{"formula": "β-Si₃N₄(101̄0) with 4.5 × 10¹⁴ NH₂/cm² and 4.5 × 10¹⁴ NH/cm²", "case": "etch step (*N)2Si(OH)2 + H2O(g) → (*N)Si(OH)3 + *NH (H2O breaking the Si-N back bond, with a neighbouring group of the surface as the proton's relay; once the site has reacted with 1 H2O), computational cell spanning 1.32 nm² in the surface plane", "xc": "transition-state theory on HSE06-D3(BJ)//r2SCAN+rVV10", "remark": "r2SCAN+rVV10 missed its lab check on barriers", "log10 of the rate of crossing the barrier in s⁻¹ (from the gas at 1 Torr, per free site, 25 °C)": -19.3, "log10 of the rate of crossing the barrier in s⁻¹ (from the gas at 1 Torr, per free site, 250 °C)": -10.1, "log10 of the rate of crossing the barrier in s⁻¹ (from the gas at 1 Torr, per free site, 600 °C)": -5.0, "log10 of the rate constant of crossing the barrier in s⁻¹ (from the adsorbed state, 25 °C)": -18.8, "log10 of the rate constant of crossing the barrier in s⁻¹ (from the adsorbed state, 250 °C)": -5.4, "log10 of the rate constant of crossing the barrier in s⁻¹ (from the adsorbed state, 600 °C)": 1.6}
{"formula": "amorphous InGaZnO_x (In/Ga/Zn molar ratio 2/1/3)", "case": "In atom (bonded to 5 O; 3.55 Å from the defect) at an O vacancy holding one H (charge -1; as H on metal; the missing O was bonded to 1 In and 3 Zn; nearest metals Zn at 2.0 Å, Zn at 2.2 Å, In at 2.2 Å, Zn at 2.4 Å and Zn at 3.2 Å)", "xc": "r²SCAN", "remark": "such values missed their lab check, which had only other elements; a learned potential made the glass; it may ionize in a larger cell; metals trap two of the electrons, and in HSE06 such forms are almost never as stable as charge +1", "quadrupole coupling C_Q of ¹¹⁵In [MHz]": 141, "field-gradient asymmetry η": 0.84}
{"formula": "amorphous InGaZnO_x (In/Ga/Zn molar ratio 1/3/6)", "case": "Zn atom (neighbours O at 1.91, 1.96 and 2.02 Å; H at 1.67 Å; nearest metal Zn at 2.88 Å; 1.67 Å from the defect) at an O vacancy with one H 2.4 Å away (charge -1; as H on metal; the missing O was bonded to 2 In, 1 Ga and 1 Zn; the metals nearest to the vacant site are In at 1.7 Å, Ga at 1.9 Å, Zn at 2.3 Å, In at 2.6 Å and Zn at 3.4 Å)", "xc": "LAK ΔSCF on r2SCAN geometries", "remark": "not checked against measurements; a learned potential made the glass; it may ionize in a larger cell; metals trap two of the electrons, and in HSE06 such forms are almost never as stable as charge +1; without the cell's charged background, about 0.2 eV higher per unit of positive charge", "core-level Zn 2p binding-energy shift (relative to its element's mean in the defect-free film) [eV]": -0.24}
{"formula": "hexagonal lanthana", "sg": "P3̄m1", "case": "N–N complex (N_O–N_O), charge +3, spin 1/2, on the O site with 4 La at a mean 2.39 Å and the O site with 4 La at a mean 2.39 Å, about Ci symmetry, nucleus: O with 4 La at 2.38 to 2.46 Å, 2.87 Å from the atom with the most spin, mean of 2 alike", "xc": "PBEsol on HSE06 geometries", "isotropic ¹⁷O hyperfine coupling a [MHz]": -2.64, "axial ¹⁷O hyperfine coupling b (A∥ = a + 2b) [MHz]": -2.24, "quadrupole coupling eQVzz/h of ¹⁷O [MHz]": -0.57, "net spin on the atom (in its Voronoi cell) [electrons]": 0.016}